Simulation summary

Calculations on Y5Co5Ga (space group Cmcm) with r²SCAN yield an occupation n_4p per Ga atom of 2.6 and an E_F-referenced center of mass of the occupied Ga 4p partial DOS of -2.62 eV.

With r²SCAN, we obtain for RhPt12Zn3 (space group P4/mmm) an occupation n_4d per Rh atom of 8.2, an E_F-referenced center of mass of the occupied Rh 4d partial DOS of -2.80 eV, an occupation n_5d per Pt atom of 9.0, an E_F-referenced center of mass of the occupied Pt 5d partial DOS of -3.43 eV, an occupation n_3d per Zn atom of 10 and an E_F-referenced center of mass of the occupied Zn 3d partial DOS of -7.16 eV.

Calculations on GaMo3Te3 (space group P63/m) with r2SCAN+rVV10 yield an occupation n_4s per Ga atom of 1.9, an E_F-referenced center of mass of the occupied Ga 4s partial DOS of -5.22 eV, an occupation n_4p per Ga atom of 1.2, an occupation n_4d per Mo atom of 5.2, an E_F-referenced center of mass of the occupied Mo 4d partial DOS of -3.09 eV and an occupation n_5s per Te atom of 1.7.

With r²SCAN, we obtain for SrIr2SiAs (space group I4mm) an occupation n_5d per Ir atom of 8.1, an E_F-referenced center of mass of the occupied Ir 5d partial DOS of -3.75 eV, an occupation n_3p per Si atom of 2.9, an E_F-referenced center of mass of the occupied Si 3p partial DOS of -4.61 eV, an occupation n_4s per As atom of 1.7 and an E_F-referenced center of mass of the occupied As 4s partial DOS of -12.48 eV.